DFT results

TaRhAu2 [Pmma]
functional: r2SCAN
states at the Fermi level per eV per atom of its element (Ta 5d): 0.45
states at the Fermi level per eV per atom of its element (Rh 4d): 0.23
states at the Fermi level per eV per atom of its element (Au 5d): 0.059

V3Ga2Al [Cmmm]
functional: r2SCAN
states at the Fermi level per eV per atom of its element (V 3d): 0.80
states at the Fermi level per eV per atom of its element (Ga 4s): 0.012
states at the Fermi level per eV per atom of its element (Ga 4p): 0.16
states at the Fermi level per eV per atom of its element (Al 3p): 0.14

Nb3Mn2Ru [P4/mmm]
functional: r2SCAN
states at the Fermi level per eV per atom of its element (Nb 4d): 0.48
states at the Fermi level per eV per atom of its element (Mn 3d): 0.37
states at the Fermi level per eV per atom of its element (Ru 4d): 0.42

Ba2Au3Sn [Imm2]
functional: r2SCAN
states at the Fermi level per eV per atom of its element (Ba 5d): 0.42
states at the Fermi level per eV per atom of its element (Au 5d): 0.078
states at the Fermi level per eV per atom of its element (Sn 5s): 0.035
states at the Fermi level per eV per atom of its element (Sn 5p): 1.13

InF [Pnma]
functional: r2SCAN+rVV10
states at the Fermi level per eV per atom of its element (In 5s): 0.029
states at the Fermi level per eV per atom of its element (In 5p): 0.096
states at the Fermi level per eV per atom of its element (F 2p): 0.012

ScAuGa [Pnma]
functional: r2SCAN
states at the Fermi level per eV per atom of its element (Sc 3d): 0.65
states at the Fermi level per eV per atom of its element (Au 5d): 0.074
states at the Fermi level per eV per atom of its element (Ga 4s): 0.013
states at the Fermi level per eV per atom of its element (Ga 4p): 0.30

HfVInC [P63mc]
functional: r2SCAN
states at the Fermi level per eV per atom of its element (Hf 5d): 0.36
states at the Fermi level per eV per atom of its element (V 3d): 1.05
states at the Fermi level per eV per atom of its element (In 5s): 0.019
states at the Fermi level per eV per atom of its element (In 5p): 0.15
states at the Fermi level per eV per atom of its element (C 2p): 0.055

SrNi2RhGa4 [R-3m]
functional: r2SCAN
states at the Fermi level per eV per atom of its element (Sr 4d): 0.27
states at the Fermi level per eV per atom of its element (Ni 3d): 0.56
states at the Fermi level per eV per atom of its element (Rh 4d): 0.51
states at the Fermi level per eV per atom of its element (Ga 4s): 0.062
states at the Fermi level per eV per atom of its element (Ga 4p): 0.26

LaCm2N3 [C2/m]
functional: r2SCAN
states at the Fermi level per eV per atom of its element (La 5d): 0.039
states at the Fermi level per eV per atom of its element (La 4f): 0.020
states at the Fermi level per eV per atom of its element (Cm 6d): 0.030
states at the Fermi level per eV per atom of its element (Cm 5f): 0.037
states at the Fermi level per eV per atom of its element (N 2p): 0.071

MgIn5S8 [F-43m]
functional: r2SCAN
states at the Fermi level per eV per atom of its element (In 5s): 0.23
states at the Fermi level per eV per atom of its element (In 5p): 0.075
states at the Fermi level per eV per atom of its element (S 3p): 0.10

BaPt2Ge2 [Cmcm]
functional: r2SCAN
states at the Fermi level per eV per atom of its element (Ba 5d): 0.19
states at the Fermi level per eV per atom of its element (Pt 5d): 0.17
states at the Fermi level per eV per atom of its element (Ge 4s): 0.048
states at the Fermi level per eV per atom of its element (Ge 4p): 0.29

AgSn2GeTe4 [P2/m]
functional: r2SCAN+rVV10
states at the Fermi level per eV per atom of its element (Ag 4d): 0.077
states at the Fermi level per eV per atom of its element (Sn 5s): 0.17
states at the Fermi level per eV per atom of its element (Sn 5p): 0.083
states at the Fermi level per eV per atom of its element (Ge 4s): 0.057
states at the Fermi level per eV per atom of its element (Ge 4p): 0.11
states at the Fermi level per eV per atom of its element (Te 5s): 0.011